DFT results

CrRh2Ni9 (P4/mmm); MACE-MPA-0 (machine-learned potential); shear modulus (Hill average) 94.76 GPa; Young's modulus (Hill average) 247.3 GPa; elastic constant C11 289.6 GPa; elastic constant C12 171.9 GPa; elastic constant C13 170.6 GPa; elastic constant C33 293.2 GPa
Ta₈Ru₃In (P4/mmm); MACE-MPA-0 (machine-learned potential); shear modulus (Hill average) 52.35 GPa; Young's modulus (Hill average) 145.1 GPa; elastic constant C11 281.5 GPa; elastic constant C12 195.2 GPa; elastic constant C13 186.0 GPa; elastic constant C33 232.1 GPa
HfWO₄ (P4/nmm); PET-OMat-S (machine-learned potential); shear modulus (Hill average) 130.5 GPa; Young's modulus (Hill average) 333.4 GPa; Poisson's ratio (Hill average) 0.277; longitudinal speed of sound in a polycrystal 6.228 km/s; transverse speed of sound in a polycrystal 3.458 km/s; elastic Debye temperature 518.6 K
VCrPt₆ (P4/mmm); MACE-MPA-0 (machine-learned potential); shear modulus (Hill average) 109.7 GPa; Young's modulus (Hill average) 287.5 GPa; elastic constant C11 404.5 GPa; elastic constant C12 152.5 GPa; elastic constant C13 198.8 GPa; elastic constant C33 372.5 GPa
HfTi₂Zn₂Al₂ (C2/m); SevenNet-0 (machine-learned potential); shear modulus (Hill average) 23.62 GPa; Young's modulus (Hill average) 65.84 GPa; highest zone-centre vibration of the computed cell 309.6 cm⁻¹; energy relative to the Cmmm order -4.055 meV/atom; Poisson's ratio (Hill average) 0.394; longitudinal speed of sound in a polycrystal 4.505 km/s
BaNiPdP₄ (I4̄m2); SevenNet-l3i5 (machine-learned potential); shear modulus (Hill average) 30.93 GPa; Young's modulus (Hill average) 84.08 GPa; elastic constant C11 148.7 GPa; elastic constant C12 72.64 GPa; elastic constant C13 78.80 GPa; elastic constant C33 139.0 GPa
Zr₂SiGeO₈ (I4̄m2); SevenNet-l3i5+D3(BJ) (machine-learned potential); shear modulus (Hill average) 84.46 GPa; Young's modulus (Hill average) 223.0 GPa; elastic constant C11 366.1 GPa; elastic constant C12 74.50 GPa; elastic constant C13 143.6 GPa; elastic constant C33 428.3 GPa
V₅Cr₃ (P4/mmm); PET-OMat-S (machine-learned potential); shear modulus (Hill average) 29.65 GPa; Young's modulus (Hill average) 84.70 GPa; elastic constant C11 322.8 GPa; elastic constant C12 134.9 GPa; elastic constant C13 135.4 GPa; elastic constant C33 316.9 GPa
Be₂Si₂P₃Sb (C2); DFT (PBEsol); shear modulus (Hill average) 60.77 GPa; Young's modulus (Hill average) 147.8 GPa; Poisson's ratio (Hill average) 0.216; longitudinal speed of sound in a polycrystal 7.136 km/s; transverse speed of sound in a polycrystal 4.296 km/s
Ni3Sb (Pm-3m); PET-OMat-S (machine-learned potential); shear modulus (Hill average) 63.32 GPa; Young's modulus (Hill average) 168.6 GPa; elastic constant C11 237.2 GPa; elastic constant C12 131.9 GPa; elastic constant C44 71.67 GPa; Poisson's ratio (Hill average) 0.332
Rb2PdH6 (Fm-3m); DFT (PBEsol); shear modulus (Hill average) 7.32 GPa; Young's modulus (Hill average) 18.89 GPa; elastic constant C11 24.67 GPa; elastic constant C12 10.20 GPa; elastic constant C44 7.38 GPa
Ti₅Ru₄Al (P4/mmm); MACE-MPA-0 (machine-learned potential); shear modulus (Hill average) 76.99 GPa; Young's modulus (Hill average) 202.7 GPa; elastic constant C11 324.9 GPa; elastic constant C12 123.1 GPa; elastic constant C13 139.7 GPa; elastic constant C33 221.3 GPa
RbBaRhF₆ (F4̄3m); DFT (PBEsol); shear modulus (Hill average) 19.05 GPa; Young's modulus (Hill average) 49.45 GPa; elastic constant C11 70.75 GPa; elastic constant C12 25.78 GPa; elastic constant C44 17.06 GPa
MnNi6 (C2/m); SevenNet-l3i5 (machine-learned potential); shear modulus (Hill average) 83.22 GPa; Young's modulus (Hill average) 217.4 GPa; Poisson's ratio (Hill average) 0.306; longitudinal speed of sound in a polycrystal 5.778 km/s; transverse speed of sound in a polycrystal 3.055 km/s; elastic Debye temperature 459.5 K
MoCo5PtAl (Amm2); EAM (force field); shear modulus (Hill average) 48.11 GPa; Young's modulus (Hill average) 131.8 GPa; Poisson's ratio (Hill average) 0.369; longitudinal speed of sound in a polycrystal 4.787 km/s; transverse speed of sound in a polycrystal 2.179 km/s; elastic Debye temperature 314.7 K
Cs₂Rb₂Cu₂PAs (Pm); PET-OMat-S (machine-learned potential); shear modulus (Hill average) 4.33 GPa; Young's modulus (Hill average) 11.92 GPa; Poisson's ratio (Hill average) 0.375; longitudinal speed of sound in a polycrystal 2.273 km/s; transverse speed of sound in a polycrystal 1.016 km/s; elastic Debye temperature 106.3 K